Computed values

With harmonic transition-state theory on optB88-vdW//rev-vdW-DF2, we obtain for the reaction Rh(CH2CHCHCH2)(Cp)* → Rh(Cp)* + CH2CHCHCH2* on Rh(111) precovered with 10.2 O per nm² (1.57 nm² cell) (remark: the same calculation in rev-vdW-DF2 missed its lab check on clean surfaces' barriers; any barrier to entering the layer is left out; DFT didn't follow the whole path; may be too fast, as any rise to the separated fragments isn't counted) a log10 of the reaction probability per collision from the gas (300 °C, if the layer doesn't block it) of 0.0.
Calculations on interstitial Ca in diamond cubic Si in Fd-3m (charge 0, spin 1, about C3v symmetry, nucleus: Si with 4 Si at 2.31 to 2.49 Å and 1 Ca at 2.56 Å, 2.56 Å from the atom with the most spin, mean of 3 alike) with PBEsol on HSE06 geometries (remark: probably depends on the cell's size) yield a net spin on the atom (in its Voronoi cell) of 0.029 electrons.
Calculations on the reaction H* + H* → H2(g) (recombinative desorption) at two bonded surface atoms (Al-H and As-H) on (110) surface of AlAs, otherwise clean (lateral cell size 1.36 nm²) with transition-state theory on HSE06-D3(BJ)//r2SCAN+rVV10 (remark: r2SCAN+rVV10 missed its lab check on barriers; a higher saddle may lie on the way) yield a log10 of the rate constant of crossing the barrier in s⁻¹ (400 °C) of 4.1, a log10 of the rate constant of crossing the barrier in s⁻¹ (550 °C) of 5.7 and a log10 of the rate constant of crossing the barrier in s⁻¹ (700 °C) of 6.9.
With PW6B95-D3(BJ)//ωB97X-D3(BJ), we obtain for the product complex of the gas-phase ligand exchange Ti(N(CH3)2)4 + AlI3 → Ti(N(CH3)2)3I + Al(N(CH3)2)I2 (in the singlet electronic state) (remark: not checked against measurements) an enthalpy at 298 K relative to the separated reactants of -229.0 kJ/mol.
With HSE06, we obtain for Al on Hf's site near the interface of monoclinic HfO2(001) on amorphous SiO2 (0.6 Å into the monoclinic HfO2 from interface 2, at a site bonded to 7 O, Fermi level at the VBM of monoclinic HfO2, against fcc Al and hcp Hf) (remark: one site in one model; a hybrid's energy for a metal is a doubtful reference; not checked against measurements) a formation energy (charge +1) of 3.70 eV, a formation energy (charge 0) of 4.72 eV and a formation energy (charge -1) of 5.79 eV.
Calculations on a Pca2_1 Hf$_{0.5}$Zr$_{0.5}$O$_{2}$ (111) slab in vacuum (6 cation layers) (polar axis c, Hf and Zr in alternate planes, with 1 × (OH⁻ added on the positive face and H⁺ added on the negative face), doped with 1 Sr for Hf and 1 O vacancy per 45 Å² cell, dopants in the middle layers) with PBEsol on r2SCAN+rVV10 geometries (remark: not checked against measurements; the doped film is only metastable; includes a rearrangement of a face) yield a solution energy (taking up rock-salt SrO and giving off monoclinic HfO2) of 0.873 eV per Sr.
Calculations on the reaction Ta-N-H* + TaCl5 → Ta-N-TaCl4* + HCl (next cycle's ligand exchange; following N-H* + TaCl5 → N-TaCl4* + HCl and then N-TaCl4* + NH3 → N-TaCl3(NH2)* + HCl and then N-TaCl3(NH2)* + NH3 → N-TaCl2(NH2)2* + HCl and then N-TaCl2(NH2)2* + NH3 → N-TaCl(NH2)3* + HCl and then N-TaCl(NH2)3* + NH3 → N-Ta(NH2)4* + HCl; the grafted Ta is bonded to one NH of the surface) on β-Si3N4(0001) with 6.0 NH2 and 6.0 NH per nm² (1.50 nm² cell) with HSE06-D3(BJ)//r2SCAN+rVV10 (remark: not checked against measurements) yield an adsorption energy before reaction (negative if bound) of -2.20 eV, a reaction energy (from the separated reactants to the separated products) of -1.17 eV, a reaction energy (from the separated reactants to the separated products, at the best site found) of -1.30 eV, a reaction energy (from the separated reactants to the adsorbed products, before desorption) of -1.63 eV and a desorption energy of the gaseous product of 0.46 eV.
With r²SCAN, we obtain for a defect pair of substitutional C on the N site and substitutional S on the N site in BN in F$\bar{4}$3m, no. 216 (net charge 0 e) a Bader charge of N (mean over 6 atoms 3.4 Å from the defect's centre) of -2.19 e, a Bader charge of N (one atom 3.8 Å from the defect's centre) of -2.20 e and a Bader charge of N (one atom 3.9 Å from the defect's centre) of -2.19 e.
With rev-vdW-DF2, we obtain for the reaction Al(dmap)(CH3)2* → Al(dmap)(CH3)* + CH3* on Al-terminated Ni2Al3(10-11) (dmap: 1-dimethylamino-2-propoxide) (remark: this method missed its lab check; the saddle has no imaginary mode on a rigid slab) an activation barrier from the adsorbed reactant of 0.31 eV and an energy of the transition state relative to the gas-phase reactant of -1.27 eV.
With HSE06 on r2SCAN+rVV10 geometries, we obtain for tetragonal (P42/nmc) ZrO2 with Sc on 9.38% of the cation sites and V on 9.38% of the cation sites (stress-free, one quasi-random Zr26Sc3V3O64 cell) (remark: not checked against measurements) a calculated band gap (counting any defect levels) of 3.70 eV.
With r²SCAN, we obtain for an In atom (bonded to 6 O; 2.90 Å from the defect) at interstitial H (charge +1; as a hydroxyl; nearest metals Ga at 2.5 Å, Zn at 2.6 Å, Zn at 2.8 Å, In at 2.9 Å and In at 2.9 Å) in In-Ga-Zn oxide (amorphous, 2:3:1 metal atomic ratio) (remark: such values missed their lab check, which had only other elements; a learned potential made the glass) a quadrupole coupling C_Q of ¹¹⁵In of -121 MHz and a field-gradient asymmetry η of 0.66.
Calculations on a defect pair of substitutional Al on the La site and substitutional Sr on the La site in A-La$_{2}$O$_{3}$ (charge 0, spin 1/2, about C1 symmetry, nucleus: Al with 4 O at 1.79 to 1.81 Å, part of the defect, 3.36 Å from the atom with the most spin) with r2SCAN on HSE06 geometries (remark: a lower, rearranged state exists; the isotropic part lacks core polarization) yield an isotropic ²⁷Al hyperfine coupling a of -5.74 MHz and an axial ²⁷Al hyperfine coupling b (A∥ = a + 2b) of 0.49 MHz.
With r2SCAN+rVV10, we obtain for substitutional Sb on the Se site in alpha-Bi$_{2}$Se$_{3}$ (Wyckoff position 6c, coordinated by 3 Bi at an average distance of 2.85 Å) a Bader charge of the Sb atom (defect charge +5) of 0.91 e and a Bader charge of the Sb atom (defect charge -1) of -0.13 e.
Calculations on a surface O atom (bonded to Si, and to Sn of the adsorbate; 0.3 Å below the adsorbate-free surface's top heavy atom) beside the adsorbed product of the step O-SnMe(NMe2)2* + O3 → O-Sn(NMe2)2(OOOMe)* (earlier: SnMe(NMe2)3 binds at O-H and loses NMe2 as HNMe2) on SiO$_{2}$(101) (α-cristobalite, single SiOH: 4.9 nm⁻²) (0.61 nm⁻² coverage) with HSE06 ΔSCF on r2SCAN+rVV10 geometries (remark: its lab check passed, but had no case like this; the product may have lower forms) yield a core-level O 1s binding energy (from the vacuum level of the adsorbate-free surface, calibrated to one measured line) of 537.11 eV and a core-level O 1s binding-energy shift (relative to the substrate's own line) of -0.84 eV.
With RPBE//r2SCAN+rVV10, we obtain for the etch step *NH + HI(g) → I (on 1 Al) + *NH-H (HI splitting its H-I bond) on AlN(10$\bar{1}$0) with all outermost Al and N atoms singly capped by F and H respectively (0.93 nm² slab model) (remark: not checked against measurements) an activation barrier (from the adsorbed state) of 2.69 eV, a transition-state energy (relative to the separated reactants) of 2.75 eV, a reverse barrier of 0.14 eV and an overall barrier (largest rise from any state to a later one) of 2.75 eV.
With ωB97M-V/SMD//B3LYP-D4, we obtain for HCl-induced splitting of ScCl$_{2}$(H$_{2}$O)-OSc(OH)$_{2}$(H$_{2}$O) (Sc$_{2}$O$_{3}$ model cluster) at its Sc–O bond under aqueous conditions (extra explicit H2O: 3, etchant: 1 mol/L, preassociated, pathway: metal binds incoming ligand first) (remark: this method missed its lab check; the change with temperature is unreliable; the metal has fewer neighbors than in many solids, so may react far more easily than its film; the metal may hold too few waters; ωB97M-V's barriers on metals are below measured ones; forms with a further bridge, which can be much lower, were left out) a Gibbs energy barrier at 80 °C (largest rise from the reactants or any minimum reached first) of 62.6 kJ/mol and a log10 of the Eyring rate per bond in s⁻¹ (80 °C, 1 mol/L of preassociated etchant) of 3.6.
Calculations on Si-C bond rupture in the SiF$_{3}$-CH$_{2}$Cl model cluster by acid hydrolysis with H$_{3}$O⁺(aq), representing a pristine or plasma-processed low-k film (associative pathway, 3 additional explicit waters, etchant concentration 1 mol/L) with DLPNO-CCSD(T)/CBS//B3LYP-D4 plus ωB97M-V/SMD solvation (remark: this method missed its lab check; probably too high, as the hydronium must stay beside the bond) yield a Gibbs energy barrier at 25 °C (largest rise from the reactants or any minimum reached first) of 194.4 kJ/mol and a log10 of the Eyring rate per bond in s⁻¹ (25 °C, 1 mol/L of etchant) of -21.3.
With r2SCAN+rVV10//rev-vdW-DF2, we obtain for the dissociation of adsorbed Al(CH$_{2}$CHCH$_{2}$)(C$_{2}$H$_{5}$) into adsorbed Al(C$_{2}$H$_{5}$) and CH$_{2}$CHCH$_{2}$ on the Al-terminated NiAl(100) surface (remark: the same calculation in rev-vdW-DF2 missed its lab check) an activation barrier from the adsorbed reactant of 0.28 eV.
With HSE06, we obtain for Al on Si's site next to a vacancy of C in 4H-SiC in P63mc (on the hexagonal site of Si and the quasi-cubic site of C, net spin 0 μB at charge -1 and 1 μB at charge -2, in a metastable form at charge -1) (remark: the spin is unsure; a lower electronic state was found; such barriers missed their lab check, and real ones can be far lower) a classical capture barrier from the configuration-coordinate curves (electron capture at charge -1) of 0.09 eV and a Marcus capture barrier (electron capture at charge -1) of 0.09 eV.
With r2SCAN ΔSCF on r2SCAN+rVV10 geometries, we obtain for a surface Ga atom (bonded to 3 N, and to I of the adsorbate; 0.1 Å below the adsorbate-free surface's top heavy atom) beside reacted SiH2I2 (split into H2ISi (on Ga and N) and I (on Ga)) on clean GaN(10$\bar{1}$0) (1.01 nm⁻² coverage) (remark: its lab check passed, but had no case like this; its calibration, in a metal, may not carry over; other products may be lower) a core-level Ga 2p3/2 binding energy (from the vacuum level of the adsorbate-free surface, calibrated to one measured line) of 1121.84 eV.
Calculations on an O atom (neighbours Zn at 1.90 Å (which has 3 O), In at 2.11 Å (6 O), In at 2.16 Å (3 O); 2.75 Å from the defect) at an O vacancy with one H 2.3 Å away (charge -1; as H on metal; the missing O was bonded to 1 In, 1 Ga and 1 Zn; the metals nearest to the vacant site are Ga at 1.6 Å, In at 1.8 Å, Zn at 2.6 Å, Zn at 2.9 Å and Ga at 3.4 Å) in In-Ga-Zn oxide (amorphous, 2:1:1 metal atomic ratio) with r²SCAN (remark: such values missed their lab check; a learned potential made the glass; metals trap two of the electrons, and in HSE06 such forms are almost never as stable as charge +1) yield a quadrupole coupling C_Q of ¹⁷O of 4.55 MHz and a field-gradient asymmetry η of 0.54.
With TASK, we obtain for nitrogen substituting for oxygen near the interface of amorphous SiO$_{2}$ on amorphous InGaZnO$_{4}$, model 2 (3.5 Å into the a-InGaZnO$_{4}$ from interface 2) (remark: one site in one model; one charge is only metastable; the glass itself may hold the carrier; includes a wider rearrangement of the stack; an unsure charge correction; its depth differs with its charge; the same calculation in HSE06 missed its lab check) a transition level above valence band of amorphous InGaZnO4 (+5/+3) of -0.07 eV and a transition level above valence band of amorphous InGaZnO4 (+4/+3) of -0.69 eV.
Calculations on the gas-phase dissociative ionization e⁻ + AlCl(NMe2)2 → Al(NMe2)2 + Cl⁺ + 2 e⁻ with CCSD(T)//ωB97X-D3(BJ) (remark: not checked against measurements) yield a thermochemical threshold energy at 0 K of 18.14 eV.
Calculations on a Ga atom (bonded to 4 O; 3.88 Å from the defect) at an O vacancy (charge 0; the missing O was bonded to 1 In and 2 Ga; nearest metals Ga at 1.8 Å, In at 1.8 Å, Ga at 2.8 Å, Ga at 3.3 Å and Zn at 3.3 Å) in In-Ga-Zn oxide (amorphous, 1:3:2 metal atomic ratio) with LAK on r2SCAN geometries (remark: such values missed their lab check; a learned potential made the glass) yield a quadrupole coupling C_Q of ⁷¹Ga of 20.3 MHz.